Calculated properties

[LAK on r2SCAN geometries] a-InGaZnO₄ at a low density of 5.24 g/cm³, O atom (bonded to 2 In and 1 Ga; 3.87 Å from the defect) at an O vacancy (charge +2; the missing O was bonded to 2 In and 2 Zn; nearest metals In at 2.4 Å, Zn at 2.4 Å, Zn at 2.5 Å, In at 2.7 Å and Ga at 3.4 Å) (remark: such values missed their lab check; a learned potential made the glass): nuclear quadrupole coupling constant C_Q of ¹⁷O = 2.79 MHz